Within r²SCAN+rVV10, a Cl atom (bonded to 3 Co of the surface; one of 2 alike) of reacted Si(nPr)Cl3 (split into C3H7ClSi (on Co) and 2 × Cl (on Co)) on Co(0001) (clean surface) (surface coverage 1.19 nm⁻²) (remark: other products may be lower) is found to have a shortest Cl–Co_surf bond distance of 2.32 Å, a maximum bond length r_max(Cl–Co_surf) of 2.37 Å and a height above the topmost non-hydrogen atom of the adsorbate-free surface of 1.9 Å.